Crystal, Case, Method, Remark, Size of its energy difference between the two domains [eV]
Al in place of Zr paired with a vacancy of O at the 180° domain wall on (010) in polar orthorhombic (Pca21) ZrO2, "with the tetragonal pattern reversed and the polar layers in register, which is locally Pbca, charge +1, defect at (0, 0, 0) and (-0.25, -0.25, -0.25) of the non-polar parent's cell, 3-fold O site, one defect per 54 Å² of wall", LDA on r2SCAN+rVV10 geometries, "not checked against measurements; the defect partly reverses its neighbours; the defect changes its form as the wall passes; uncorrected for its images' field, which can attract the wall", 0.335